Simulation summary

BaGe<sub>3</sub>O<sub>4</sub> (space group P-62c), (10-10) biaxial strain, ε<sub>∥</sub> = +2.4%, ε<sub>⊥</sub> = 0 / mBEEF / calculated band gap: 2.8 eV
In<sub>4</sub>AlP<sub>4</sub>Sb (space group R3m), +1% [0001] uniaxial strain, lateral dimensions fixed / GFN1-xTB (tight binding) / energy relative to the unstrained cell: 0.897 meV/atom / uniaxial stress, positive in tension: 1.081 GPa
X2-scandium oxyorthosilicate (space group C2/c) / HSE / calculated band gap: 6.4 eV
InGa<sub>5</sub>P<sub>2</sub>Sb<sub>4</sub> (space group P3m1), (0001) in-plane biaxial strain of +0.75% / SOGGA / volume: 27 Å³/atom
MnCo2Al (space group Fm-3m) / r²SCAN (remark: doubtful: the average over energy may be far from the value at the Fermi level itself, and can even change the other way) / density of states within about 0.4 eV of the Fermi level: 0.770 states/eV per atom
V<sub>2</sub>GaGe (space group P6<sub>3</sub>/mmc) / HSE (remark: doubtful) / density of states within about 0.2 eV of the Fermi level: 0.591 states/eV per atom
RuIrCo (space group P3m1) / RPA@PBEsol (remark: doubtful: it includes the strain energy of another functional's geometry) / energy of formation: 0.0 eV/atom
BiInOS<sub>2</sub> (space group P4/nmm) / rev-vdW-DF2 (remark: without LO-TO splitting) / top optical phonon: 464 cm-1
CrFe<sub>2</sub>Cu (space group I4/mmm) / MACE-MPA-0 (machine-learned potential) / elastic constant C44: 117.3 GPa / Poisson's ratio (Hill average): 0.243 / longitudinal speed of sound in a polycrystal: 5.363 km/s / transverse speed of sound in a polycrystal: 3.124 km/s / elastic Debye temperature: 452.4 K
WHf<sub>2</sub>Si<sub>2</sub>C<sub>5</sub> (space group R3m) / r²SCAN / calculated band gap: 0.0 eV
IrCo<sub>4</sub>Ni<sub>3</sub> (space group C2/m) / r²SCAN / volume: 11 Å³/atom
PtTeSe (space group P-3m1) / rVV10 / volume: 24 Å³/atom